Calculated properties

Formula & Space group & System & Functional & Remark & Zirconium-91 principal hyperfine coupling (smallest in magnitude) [MHz] & Intermediate-magnitude principal value of the ⁹¹Zr hyperfine tensor [MHz] & Largest-magnitude principal value of the ⁹¹Zr hyperfine tensor [MHz] \\
\hline
monoclinic O$_{2}$Zr & P2$_{1}$/c, monoclinic & (Ge$_{Zr}$–Sc$_{Zr}$) defect complex, charge 0, spin 1/2, about C1 symmetry, nucleus: Zr with 7 O at 2.04 to 2.33 Å, 2.17 Å from the atom with the most spin & HSE06 & a lower, rearranged state exists; the isotropic part is numerically unsure by about 3 MHz; the isotropic part lacks core polarization & 12.0 & 14.0 & 14.5 \\